Simulation summary

crystal & case & theory & remark & ground-state partial charge on O from Bader analysis [e] & Bader charge of O with the core hole (hole charge included) [e] \\
\hline
aminated monoclinic HfO2(001), with 3.8 bridging NH2 and 3.8 bridging OH per nm² & surface O atom (bonded to Hf, and to C of the adsorbate; accepting an H bond from O; 0.6 Å above the adsorbate-free surface's top heavy atom) beside reacted hexafluorobutadiene (split into C4F5 (on O) and F (on Hf)), coverage 0.95 per nm² & r2SCAN on r2SCAN+rVV10 geometries & the surface is metastable, as it has a lower form; other products may be lower & -1.24 & -0.73 \\